First-principles data

Q: What does r²SCAN give for a neutral Nb-on-Ru antisite (next to 1 Nb, 3 Ta and 4 Ti) in Ti2TaNbRu4 in R-3m (32-atom cell)?
A: The average nearest-neighbor outward relaxation at the defect site is -0.015 Å and the maximum host-atom displacement is 0.053 Å.

Task: estimate the PBE result for a neutral Al-on-B antisite (Al_{B}) in AlBN2 in P-4m2, tetragonal (32-atom supercell).
Answer: average nearest-neighbor outward relaxation at the defect site 0.220 Å and maximum host-atom displacement 0.220 Å

Task: estimate the r²SCAN+D3(BJ) result for a neutral S vacancy (V_{S}) (site 1 of 3) in ordered Hf0.75Ti0.25S2 in P2/m, monoclinic (24-atom supercell).
Answer: average nearest-neighbor outward relaxation at the defect site 0.344 Å and maximum host-atom displacement 0.356 Å

Q: What does PBEsol give for a neutral Ge vacancy (V_{Ge}) in GeSi2C2Sn in P3m1, trigonal (24-atom supercell)?
A: The average nearest-neighbor outward relaxation at the defect site is -0.401 Å and the maximum host-atom displacement is 0.498 Å.

Task: estimate the r²SCAN result for a neutral Zn-on-Mg antisite (Zn_{Mg}) (site 2 of 2) in ordered Mg0.6Zn0.4O in I4/mmm, tetragonal (50-atom supercell).
Answer: average nearest-neighbor outward relaxation at the defect site 0.025 Å and maximum host-atom displacement 0.025 Å

Task: estimate the PBE+D3(BJ) result for a neutral Ga vacancy (V_{Ga}) (site 3 of 4) in Ga4TeSe2S in P3m1, trigonal (32-atom supercell).
Answer: average nearest-neighbor outward relaxation at the defect site -0.223 Å and maximum host-atom displacement 1.567 Å

Q: What does PBEsol give for a neutral N vacancy (V_{N}) (next to 6 Sc) in scandium gallium nitride Sc2GaN3 in P-3m1, trigonal (biaxial ε∥ = -0.5% in (0001) ({111} in cubic indices), 24 atoms/cell)?
A: The average nearest-neighbor outward relaxation at the defect site is 0.051 Å and the maximum host-atom displacement is 0.051 Å.

Task: estimate the r²SCAN result for a neutral Os vacancy (V_{Os}) in orthorhombic OsB2 (24-atom supercell).
Answer: average nearest-neighbor outward relaxation at the defect site -0.079 Å and maximum host-atom displacement 0.127 Å

Task: estimate the PBEsol result for a neutral C vacancy (V_{C}) (next to 4 Si) in SnSi4C3Ge2 in Cm, monoclinic (30-atom supercell).
Answer: average nearest-neighbor outward relaxation at the defect site -0.219 Å and maximum host-atom displacement 1.443 Å

Q: What does PBEsol give for a neutral Ge vacancy (V_{Ge}) in ordered Si0.5Ge0.5 in C2/c, monoclinic (32-atom supercell)?
A: The average nearest-neighbor outward relaxation at the defect site is -0.283 Å and the maximum host-atom displacement is 0.399 Å.

Q: What does PBE give for a neutral Ge vacancy (site 3 of 3) in Ge3Si7 in R3m (30-atom cell)?
A: The average nearest-neighbor outward relaxation at the defect site is -0.350 Å and the maximum host-atom displacement is 0.608 Å.

Task: estimate the r²SCAN+D3(BJ) result for a neutral O vacancy (site 4 of 6) in MgSnO2 in Pm (24-atom cell).
Answer: average nearest-neighbor outward relaxation at the defect site 0.014 Å and maximum host-atom displacement 0.046 Å

Q: What does r²SCAN give for a neutral Sn vacancy (V_{Sn}) in Mg-Cu-Sn compound MgCuSn in F-43m, cubic (24-atom supercell)?
A: The average nearest-neighbor outward relaxation at the defect site is 0.139 Å and the maximum host-atom displacement is 0.139 Å.

Q: What does PBE give for a neutral Pb-on-Si antisite (site 5 of 5) in PbSi5C6 in P3m1 (36-atom cell)?
A: The average nearest-neighbor outward relaxation at the defect site is 0.278 Å and the maximum host-atom displacement is 0.361 Å.

Task: estimate the PBEsol result for a neutral Al-on-Sb antisite (Al_{Sb}) in ordered AlP0.5Sb0.5 in R3m, rhombohedral (28-atom supercell).
Answer: average nearest-neighbor outward relaxation at the defect site -0.108 Å and maximum host-atom displacement 0.234 Å

Q: What does r²SCAN give for a neutral Sc vacancy (V_{Sc}) in thorium scandium arsenide ThSc3As4 in Pm-3m, cubic (32-atom supercell)?
A: The average nearest-neighbor outward relaxation at the defect site is 0.105 Å and the maximum host-atom displacement is 0.123 Å.